1. Rb8Mn4F19 (Pm-3m): HSE06 volume 19 Å³ per atom
2. KNaMn4As4 (P4/mmm): r2SCAN largest atomic moment 3.79 μB, magnetisation 0.00 T, size of the spin polarisation at Fermi level 0.0 %, lead of parallel spins over the best other order -296.6 meV per magnetic atom
3. K2NiF5 (P4/mmm, tetragonal): r²SCAN+U theoretical band gap 1.8 eV
4. Ag3Ni2Cl10 (C2/m, monoclinic): r²SCAN+U+rVV10 density 3.99 g/cm³, energy above competing phases 24 meV/atom
5. SrCu2ZnO4 (P4/mmm, tetragonal): r2SCAN largest atomic moment 0.50 μB, magnetisation 0.00 T, size of the spin polarisation at Fermi level 0.0 %, lead of parallel spins over the best other order -59 meV per magnetic atom
6. Cs6Cr5S8 (Cm, monoclinic): r2SCAN density 3.72 g/cm³, energy above competing phases 12 meV/atom, cohesive energy 3.49 eV/atom
7. LiPt2Ga (Fm-3m): r2SCAN energy of formation -0.8 eV per atom
8. Ca5(BO3)3F (Cm, monoclinic): r2SCAN net moment 0.0 μB per atom
9. Mn3ThN4 (I-42m, tetragonal): r2SCAN net moment 0.4 μB per atom
10. Ba2CrRuO6 (P63mc, hexagonal): r2SCAN largest atomic moment 2.11 μB, magnetisation 0.00 T, lead of parallel spins over the best other order -339 meV per magnetic atom
11. CaW2O7 (P312, trigonal): HSE06 net moment 0.0 μB per atom
12. Ba2Ni5O10Br2 (P-1, triclinic): r²SCAN+rVV10 energy of formation -1.5 eV per atom